V6GeSi (Pm-3, #200) (+2.4% strain applied along the [001] axis) was studied in AM05, where its V/N equals 13 Å^3/atom.

Within GGA-PBE, PtTaTe4 (P2/m, #10) (remark: doubtful: it includes the strain energy of another functional's geometry) is found to have an E_form of -0.2 eV per atom.

HgSnSeTe (P4/mmm) was studied in GGA-PBE, where its mass density equals 7.688 g/cm^3, its average nearest-neighbor distance equals 3.000 Å, its lattice constant a equals 4.242 Å, its cell length c equals 6.312 Å and its mean distance between the mercury site and the 6 closest atoms equals 3.052 Å.

Within GGA-PBEsol, Fe4Rh (R-3m, #166) (remark: doubtful) is found to have an average nearest-neighbor distance of 2.490 Å and a cell length c of 30.18 Å.

Within GGA-PBE, Y3Co7B2 (P63/mmc) is found to have a V/N of 13 Å^3/atom.

CaLiSb (P4/nmm, #129) was studied in GGA-PBEsol (remark: doubtful), where its CBM effective mass equals 0.17 m_0.

Within GGA-PBE, Ni9PtRu2 (P4/mmm, #123) is found to have an electronic density of states near the Fermi level (within about 0.4 eV) of 1.552 states/eV per atom, a spin polarization P close to the Fermi level of -26.66 % and a maximum site-projected spin moment of 1.137 Bohr magnetons.

Within PET-OMat-S (machine-learned potential), AlPtCo (P3m1, #156) is found to have an elastic constant C44 of 65.83 GPa, an isotropic Poisson ratio (VRH) of 0.313, a v_L (polycrystal) of 4.733 km/s, a polycrystalline shear wave velocity of 2.471 km/s and a Debye temperature from elastic constants of 345.0 K.

Within GGA-PBEsol, hexagonal copper(II) selenide (under an applied pressure of 6 GPa) is found to have an electronic density of states near the Fermi level (within about 0.4 eV) of 0.301 states/eV per atom.

silica (P6_222, #180) was studied in PBE+D2 (remark: doubtful: it includes the strain energy of another functional's geometry), where its ΔE (vs. C2/c phase) equals -4.82 meV per atom.

Sn2CSi5 (Cmm2) (-0.75% uniaxial strain along [010]) was studied in r2SCAN meta-GGA, where its energy relative to the unstrained structure equals 0.553 meV per atom and its uniaxial tensile stress (negative in compression) equals -1.141 GPa.

AlBNAs (P-6m2) (+1% biaxial strain in the (0001) plane) was studied in DFT-LDA, where its CBM effective mass equals 0.25 m_0.